DFT results

Within r2SCAN+rVV10, RaAl2Te4 (Cccm) is found to have a net moment of 0.0 μB per atom. KNO2 (Cm) was studied in DFT-r2SCAN, where its net moment equals 0.0 μB per atom. Within r2SCAN+U, BiCoO3 (Pcca) is found to have a net moment of 0.0 μB per atom. Within DFT-r2SCAN, Lu2Co3Rh3B4 (P2/m) is found to have a net moment of 0.0 μB per atom.